{"formula": "SnGe2S3", "sg": "I4/mmm", "xc": "DFT-PBE", "mass density [g/cc]": 4.547, "average nearest-neighbor distance [Å]": 2.643, "a-axis length [Å]": 3.954, "c lattice constant [Å]": 16.83, "mean distance d_avg of the 6 nearest atoms from the S site [Å]": 2.799}
{"formula": "TaVN2", "sg": "P-6", "case": "uniaxially strained by +1.5% along [1-100], zero transverse strain", "xc": "LAK", "remark": "doubtful", "DOS near EF (about ±0.4 eV) [states/eV per atom]": 0.251}